Calculations on an O atom (bonded to 3 In and 1 Zn; 3.22 Å from the defect) at interstitial H (charge -1; as a hydroxyl; nearest metals Ga at 2.7 Å, In at 2.7 Å, In at 2.8 Å, In at 2.9 Å and In at 3.1 Å) in a-In–Ga–Zn–O with cation ratio In:Ga:Zn = 2:2:1 with r²SCAN (remark: such values missed their lab check; a learned potential made the glass; metals trap two of the electrons, and in HSE06 such forms are almost never as stable as charge +1) yield a ¹⁷O NMR quadrupolar coupling parameter C_Q of -1.56 MHz and a quadrupole asymmetry parameter η of 0.50.
Calculations on the aqueous cleavage of the Si-N bond of Si(NH2)3-NH2 (a cluster model of silicon nitride) by water (helped by NH3) (3 further explicit waters, etchant at 1 mol/L, associative path) with ωB97M-V/C-PCM//B3LYP-D4 (remark: this method missed its lab check; in ωB97M-V/SMD it lies below a neighboring minimum, so is no barrier from that side) yield a Gibbs free energy of the first transition state (Si-O bond formation and H transfer) relative to the separated reactants at 25 °C of 77.3 kJ mol⁻¹ and a TS2 free energy referenced to the free reactants (H-transfer step, T = 25 °C) of 76.2 kJ mol⁻¹.
With scalar-relativistic r²SCAN, we obtain for a free pair of neutral gallium and germanium atoms (lowest-lying state found, rV(r)/(Z_1Z_2) in atomic units) (remark: not checked against measurements) a ratio of the interatomic potential to the unscreened nuclear Coulomb repulsion at 1.2 Å of 0.00330, a ratio of the interatomic potential to the unscreened nuclear Coulomb repulsion at 1.3 Å of 0.00225, a ratio of the interatomic potential to the unscreened nuclear Coulomb repulsion at 1.4 Å of 0.00150, a ratio of the interatomic potential to the unscreened nuclear Coulomb repulsion at 1.5 Å of 0.000970, a ratio of the interatomic potential to the unscreened nuclear Coulomb repulsion at 1.6 Å of 0.000583 and a ratio of the interatomic potential to the unscreened nuclear Coulomb repulsion at 1.8 Å of 0.000102.
With r²SCAN, we obtain for a defect pair of a vacant Si site and a H interstitial in HfSiO₄ (hafnium silicate) (I4₁/amd) (charge -3, atom: O with 1 H at 0.98 Å and 2 Hf at 2.04 to 2.16 Å, 1.0 Å from the defect) a ground-state partial charge on oxygen from Bader analysis of -1.33 e and a Bader charge difference Δq of O (defective minus pristine crystal) of 0.15 e.
Calculations on the gas-phase dissociative ionization e⁻ + CoBr → Co⁺ + Br + 2 e⁻ with PBE0-D3(BJ)//ωB97X-D3(BJ) (remark: not checked against measurements; the double hybrid and the other functionals disagree; includes a large, rough spin-orbit shift) yield a thermochemical reaction threshold ΔE(0 K) of 11.01 eV.
Calculations on the protonolysis reaction RhCl(CO)₂ + CH₃CH(CH₃)OH → Rh(CH₃CH(CH₃)O)(CO)₂ + HCl in the gas phase with transition-state theory with Eckart tunneling on PBE0-D3(BJ)//ωB97X-D3(BJ) (remark: the same calculation in ωB97M-V missed its lab check on rates) yield a log10 k at 100 °C (high-pressure limit, k in cm³ molecule⁻¹ s⁻¹) of -19.5, a log10 k at 200 °C (high-pressure limit, k in cm³ molecule⁻¹ s⁻¹) of -18.8, a log10 k at 300 °C (high-pressure limit, k in cm³ molecule⁻¹ s⁻¹) of -18.3 and a log10 k at 400 °C (high-pressure limit, k in cm³ molecule⁻¹ s⁻¹) of -17.9.
With r²SCAN+rVV10, we obtain for calcium- and hafnium-codoped wurtzite AlN, with 8.33% and 8.33% of cation sites occupied, respectively ((0001) thin film under 0% biaxial strain, one quasirandom Al₄₀Ca₄Hf₄N₄₈ supercell) (remark: not checked against measurements) an ε_⊥^S (static, E ⊥ c) of 8.72 and a κ_33 (static, fixed strain) of 10.94.
Calculations on an O atom (bonded to 2 In and 2 Ga; 3.81 Å from the defect) at an O vacancy holding one H (charge +1; as H on metal; the missing O was bonded to 4 In; nearest metals In at 2.1 Å, In at 2.3 Å, In at 2.3 Å, In at 2.5 Å and Ga at 3.5 Å) in a-In–Ga–Zn–O with cation ratio In:Ga:Zn = 3:1:2 with r²SCAN (remark: not checked against measurements; a learned potential made the glass; without the cell's charged background, about 0.2 eV higher per unit of positive charge; with the core hole its sign may differ) yield an O 1s BE shift (initial state only) vs. mean O BE of the defect-free film of 0.58 eV and an O 1s BE shift (initial state only, same atom, defective minus pristine) of 0.09 eV.
With transition-state theory on RPBE//r²SCAN+rVV10, we obtain for the etch step *NH + HF(g) → F (on 1 Ti) + *NH-H (HF splitting its H-F bond; once the site has reacted with 1 HF) on clean TiN(100) (1.16 nm² supercell) (remark: not checked against measurements; a barrierless path may exist; a higher saddle may lie on the way) a log10 of the rate per empty site in s⁻¹ for gas-phase reactant at 1 Torr crossing the barrier at 250 °C of 1.1, a log10 of the rate per empty site in s⁻¹ for gas-phase reactant at 1 Torr crossing the barrier at 600 °C of 1.7, a log10 of the first-order rate constant in s⁻¹ for reaction of the adsorbed reactant at 25 °C of -0.5, a log10 of the first-order rate constant in s⁻¹ for reaction of the adsorbed reactant at 250 °C of 5.4 and a log10 of the first-order rate constant in s⁻¹ for reaction of the adsorbed reactant at 600 °C of 8.5.
With CCSD(T)//ωB97X-D3(BJ), we obtain for the gas-phase dissociative electron attachment e⁻ + SeMe(SMe) → Se(SMe)⁻ + CH3 (remark: not checked against measurements) a thermochemical reaction threshold ΔE(0 K) of 0.42 eV.
Calculations on substitutional N at the O site in a-InGaZnO with In:Ga:Zn = 2:1:2 (original O-site coordination: 1 Zn + 2 In at 1.98, 2.08 and 2.09 Å, respectively) with HISS (remark: a learned potential made the glass; not checked against measurements, and a related check on crystals missed; one site in one model) yield an energy change on filling the oxygen vacancy from ½N₂ (charge 0 before and -1 after, Fermi level at the conduction band edge, negative if favourable) of 0.34 eV and an energy change on filling the oxygen vacancy from ½N₂ (charge +2 before and -1 after, Fermi level at the conduction band edge, negative if favourable) of -0.33 eV.
With CCSD(T)//ωB97X-D3(BJ), we obtain for the dissociation of gaseous MgS into Mg and S atoms (remark: not checked against measurements) an energy required to break the bond at T = 0 K of 2.09 eV.
With rev-vdW-DF2//r²SCAN+rVV10, we obtain for the etch step Cl(g) → Cl (on the site's own Si), with the surface's Si-Si and Si-Si (the named bond) parted (the first reaction of Cl• near the Si-Si back bond of (*Si)2SiCl2; once the site has reacted with 1 Cl2) on mono-Cl-terminated Si(111), one Cl per top-layer Si (1.15 nm² supercell) (remark: r2SCAN+rVV10 missed its lab check on barriers; an adsorbed atom starts beneath the surface; another bond may react more easily; includes the strain of a crowded layer; its electronic state is in doubt; semilocal DFT tends to lower or remove radicals' barriers) an activation barrier in the reverse direction of 2.30 eV.
Calculations on a Cl atom (bonded to Al; one of 3 alike) of intact adsorbed AlCl3 on H/Ru(0001) (1 ML, fcc hollow) (adsorbed at a surface density of 0.99 × 10¹⁴ per cm²) with r²SCAN+rVV10 yield a Cl-Al bond distance of 2.13 Å and a height above the topmost non-hydrogen atom of the adsorbate-free surface of 3.5 Å.
With ωB97M-V/SMD//B3LYP-D4, we obtain for rupture of the Ge–Si linkage of Ge(SiH₃)(OH)₂-SiH₃ (a molecular model of SiGe) on attack by HF together with HCl in water (associative route in 1 M pre-associated etchant with 3 extra explicit solvent waters) (remark: this method missed its lab check; the change with temperature is unreliable; ωB97M-V's barriers for Ge and SiGe are far above those from measured etch rates) a maximum Gibbs energy rise from the reactants or any minimum to a later transition state at 80 °C of 160.1 kJ mol⁻¹ and a log10 of the per-bond transition state theory rate in s⁻¹ at 80 °C with 1 M preformed etchant complex of -10.8.
With CCSD(T)//ωB97X-D3(BJ), we obtain for the reaction IrOCl₂(g) + e⁻ → IrCl₂⁻(g) + O(g) (remark: not checked against measurements; some of this molecule's thresholds have a large triples correction) a thermochemical reaction threshold ΔE(0 K) of 1.23 eV.
With CCSD(T)//ωB97X-D3(BJ), we obtain for the gas-phase DI channel e⁻ + HOBr → 2e⁻ + OH⁺ + Br (remark: not checked against measurements) a thermochemical reaction threshold ΔE(0 K) of 14.99 eV.
Calculations on gaseous Htfac (name: trifluoroacetylacetone (enol)) with PBE0-D3(BJ)//ωB97X-D3(BJ) (remark: this method's mean absolute error is over its lab check's limit) yield an adiabatic electron affinity (AEA) of 0.88 eV.
Calculations on a free-standing HfO₂ slab (parent phase: tetragonal P42/nmc, orientation: (101), cation layers: 3) (indexed with a = 3.6 Å, b = 3.6 Å, c = 5.2 Å, coverage of 4 H₂O per 45 Å² on each surface) with r²SCAN+rVV10 (remark: not checked against measurements; it may have no barrier to the lower form; only metastable) yield an ECoN in cation layer 1 from the surface (mean of both sides) of 6.0 and an ECoN in cation layer 2 from the surface (mean of both sides) of 6.4.
Calculations on nonpolar orthorhombic Pbcn HfO₂ co-doped with 12.5% Y on the cation sublattice and 6.25% F on the anion sublattice (unstressed, disorder represented by a single Hf₂₈Y₄O₆₀F₄ quasirandom cell) with GGA-PBEsol (remark: not checked against measurements) yield a computed band gap (counting any defect levels) of 4.91 eV.
Calculations on a defect pair of C incorporated on the Si sublattice and a H interstitial in beta-silicon nitride (net magnetization 1 μB (q = -2), 0 μB (q = -3), metastable geometry for q = -3) with HSE (remark: it has rearranged away from the named sites; one charge is never the lowest (negative U); such values missed their lab check) yield a Franck–Condon relaxation energy in charge state -2 after a vertical transition from charge state -3 of 1.83 eV, a S (q = -2, from the q = -3 geometry) of 34, a ħΩ (charge -2, -2/-3 configuration coordinate) of 50 meV, a Franck–Condon relaxation energy in charge state -3 after a vertical transition from charge state -2 of 1.85 eV, a S (q = -3, from the q = -2 geometry) of 23 and a ħΩ (charge -3, -2/-3 configuration coordinate) of 77 meV.
With ωB97M-V//PBE0-D3(BJ), we obtain for the gas-phase reaction GaCl2I → GaCl2 + I (remark: not checked against measurements) an enthalpy of bond dissociation at 298 K of 267.9 kJ mol⁻¹, a ΔG_r at 298 K and 1 bar of 229 kJ mol⁻¹, a ΔG_r at 500 K and 1 bar of 202 kJ mol⁻¹ and a ΔG_r at 700 K and 1 bar of 174 kJ mol⁻¹.
Calculations on an adlayer of atomic Br on Hf/N-terminated HfN(100) (1.03 nm² cell) with optB88-vdW//rev-vdW-DF2 (remark: not checked against measurements; the program warned about an electronic state) yield an average formation energy per adsorbate at a coverage of 8.8 nm⁻², relative to gas-phase Br₂ of -2.58 eV.
With DD-r²SCAN, we obtain for a Fe interstitial in 4H-silicon carbide (net magnetization 3 μB (q = +1), 2 μB (q = 0), metastable geometry for q = 0) an E(1+/0) - E_VBM of 2.30 eV and an E_CBM - E(1+/0) of 1.20 eV.
Calculations on randomly distributed O interstitials in IrAl (Pm3̄m) (11.8 defects per 100 lattice sites) with LDA on PBEsol geometries (remark: a cell changed shape, which a film might not allow; not fully relaxed) yield a DOS at E_F of 0.23 states/(eV atom).
With ωB97M-V/C-PCM//B3LYP-D4, we obtain for Si-Si bond cleavage in Si(OH)₂F-SiH₃ (a cluster model of silicon) by F⁻ in aqueous solution (associative attack at 1 molar etchant, with 3 more water molecules included explicitly) (remark: this method missed its lab check; in ωB97M-V/SMD it lies below a neighboring minimum, so is no barrier from that side) a ΔG(TS3, H transfer) vs. separated reactants at 25 °C of 20.0 kJ mol⁻¹.
With HSE06 on r²SCAN+rVV10 geometries, we obtain for a 5-layer stack of GaSe in AbbA CaaC AbbA CaaC AbbA stacking (stacking written from the bottom layer up, anion sites capitalized) (remark: not checked against measurements) a valence band maximum at the Γ point with respect to the top-surface vacuum level of -5.674 eV, a fraction of the VBM probability density in layer 1 from the bottom of 9 %, a fraction of the VBM probability density in layer 2 from the bottom of 25 %, a fraction of the VBM probability density in layer 3 from the bottom of 33 %, a fraction of the VBM probability density in layer 4 from the bottom of 25 % and a fraction of the VBM probability density in layer 5 from the bottom of 9 %.
With HSE06 on r²SCAN geometries, we obtain for an extra K atom in phosphosilicate glass with one P to eight Si (q = +1, midgap Fermi level, mean over the most stable site in each supercell) (remark: not checked against measurements; the glass is a bond-switching model) a solution energy relative to a free K atom of -3.39 eV.
With GGA-PBEsol, we obtain for polar orthorhombic (Pca21) Hf0.5Zr0.5O2 with Ce on 6.25% of the cation sites ((111) film at 0% biaxial strain, one quasi-random Hf15Zr15Ce2O64 cell, single domain, axis 1 the long one and 3 along the polarization as counted from fluorite) (remark: not checked against measurements) an elastic constant C44 of 83 GPa, an elastic constant C55 of 82 GPa and an elastic constant C66 of 119 GPa.
With PBE0-D3(BJ)/SMD//B3LYP-D4, we obtain for the reaction of H₃O⁺(aq) with the Ga₂O₃ model cluster Ga(OH)F(H₂O)-OGa(OH)₂(H₂O) that hydrolyzes the Ga–O bond (3 additional explicit water molecules, 1 M etchant, hydrolysis) (remark: this method missed its lab check; includes the metal's uptake of water; the metal may hold too few waters; forms with a further bridge, which can be much lower, were left out) a G(reactant complex) − G(separated reactants) at 25 °C of -12.6 kJ mol⁻¹, a Gibbs free energy of activation for Ga–O bond cleavage at 25 °C relative to the separated reactants of 21.9 kJ mol⁻¹ and a relative free energy of the product complex (PC) at 25 °C, with the sum of the isolated reactants set to zero of -12.2 kJ mol⁻¹.
With HSE06+rVV10 on r²SCAN+rVV10 geometries, we obtain for single Mg atom on Se-deficient freestanding monolayer InSe, one Se atom removed from the top surface (remark: not checked against measurements; a trap on the path costs more to leave; from below, a trap on the path costs more to leave; leaving the opening costs more) a through-layer migration barrier for an atom landing on the upper face, relative to its landing site of 0.78 eV and an activation energy for passing through the sheet from below, starting from the landing site of 0.73 eV.
Calculations on a Ga atom (bonded to 4 O; 3.65 Å from the defect) at an O vacancy holding one H (charge -1; as H on metal; the missing O was bonded to 2 Ga and 1 Zn; nearest metals Zn at 1.5 Å, Ga at 1.7 Å, Ga at 2.1 Å, In at 3.3 Å and In at 3.8 Å) in low-density amorphous InGaZnO₄ (5.24 g/cm³) with HSE06 on r²SCAN geometries (remark: such values missed their lab check; a learned potential made the glass; metals trap two of the electrons, and in HSE06 such forms are almost never as stable as charge +1) yield a ⁷¹Ga quadrupolar coupling constant C_Q of 18.2 MHz.